{"compound": "clean Ge(100)-p(2×2) buckled-dimer surface after addition of 3.1 HF per nm²", "system": "recoil ejection of F from the surface, 1.28 nm² slab at 0 K, outermost F launched along the outward normal, 1 bond to substrate Ge", "method": "r²SCAN molecular dynamics", "remark": "this method missed its lab check on differences between elements' cohesive energies; from the kinematics of one elastic head-on hit from behind, so not a sputtering threshold", "lowest helium ion kinetic energy that can impart the threshold recoil [eV]": 8.91, "lowest neon ion kinetic energy that can impart the threshold recoil [eV]": 5.13, "lowest argon ion kinetic energy that can impart the threshold recoil [eV]": 5.86, "lowest krypton ion kinetic energy that can impart the threshold recoil [eV]": 8.50, "lowest xenon ion kinetic energy that can impart the threshold recoil [eV]": 11.6, "electron beam energy at the knock-on threshold [keV]": 42.6}
{"compound": "sphalerite-structure GaN:(Sr,Ge) with 12.5 at.% Sr and 12.5 at.% Ge relative to all cations", "system": "σ = 0, single SQS configuration, Ga36Sr6Ge6N48", "method": "r2SCAN", "remark": "not checked against measurements", "relative energy with respect to the wurtzite phase [meV per formula unit]": 6.2}
{"compound": "MgAl2O4 spinel", "space_group": "Fd-3m", "system": "Ti on Al's site", "method": "DD-RSH-CAM", "remark": "this method missed its lab check on levels", "ZPL position for hole capture by a center of charge 0 [eV]": 4.98, "Franck–Condon shift for hole capture at charge 0 [eV]": 1.33, "average phonon energy ⟨ħω⟩ for hole trapping at a defect of charge 0 [meV]": 83, "lower-bound Huang-Rhys factor for capture of a hole by the defect with charge 0": 16.0, "classical barrier height Eb for nonradiative h⁺ capture at q = 0 [eV]": 2.52, "photoluminescence peak energy for radiative recombination of a valence-band hole with the defect in charge state 0 [eV]": 3.65}
{"compound": "diffusion of Th along the Σ9 (221)[1-10] symmetric tilt grain boundary of fcc Ir", "method": "PBEsol", "remark": "the same calculation in r2SCAN missed its lab check", "ΔE for moving the solute from its most stable bulk Ir site to the segregation site (negative = downhill) [eV]": -3.27}
{"compound": "dried amorphous SiO2, with strained, exposed Si and 1.4 free OH per nm²", "system": "Si atom (bonded to 2 H and 2 N) of intact adsorbed SiH2(NEt2)2, coverage 0.69 per nm²", "method": "r²SCAN on r²SCAN+rVV10 geometries", "remark": "one small patch, and a learned potential made the glass; the surface is metastable, as it has a lower form; at best metastable, as a reacted form is lower", "net Bader charge of the silicon atom in the ground state [e]": 2.83, "Bader atomic charge q(Si) in the core-hole final state, hole charge counted [e]": 2.36, "Bader electron gain ΔN of the adsorbate in response to core ionization (overestimates the transferred charge)": 0.12}
{"compound": "zincblende ZnTe", "system": "interstitial hydrogen, charge state -1, free-carrier scattering neglected", "method": "PBEsol (partly with r²SCAN force constants) + T-matrix and Boltzmann transport", "remark": "the same calculation in r2SCAN missed its lab check on dopants that give free carriers; the defect's scattering is probably a little low; rough, as an atom is too loosely held to be harmonic", "defect density threshold for 10% suppression of κph at T = 300 K [cm^-3]": 1e+18, "defect density threshold for 50% suppression of κph at T = 300 K [cm^-3]": 3.8e+19}
{"compound": "rhombohedral LaAlO3", "system": "cobalt dopant on an aluminum site, lowest-energy structure taken separately for each charge", "method": "HSE06", "remark": "rough, as the host's stress is far from linear; the supercell may bias an open shell's anisotropy; a doubtful electronic state; not checked against measurements", "linear strain dependence of the formation energy under in-plane biaxial tension on (001), defect charge +1, Fermi level pinned at the valence band edge [meV/%]": 3, "linear coefficient of E_f(ε) for uniaxial stress in the [100] direction, ε > 0 in tension, charge state +1, εF at the VBM [meV/%]": 1}
{"compound": "reaction Si(CH3)2(NH2)-NHSiH3 + HF + H3PO4 (aq, Si-N cleavage, SiCN cluster model)", "system": "3 additional explicit water molecules, 1 M preassociated etchant, associative pathway", "method": "r²SCAN-D4/SMD//B3LYP-D4", "remark": "this method missed its lab check; in ωB97M-V/SMD it lies below a neighboring minimum, so is no barrier from that side", "relative Gibbs energy of TS2 (hydrogen transfer, 25 °C, separated reactants as zero) [kJ/mol]": -31.4}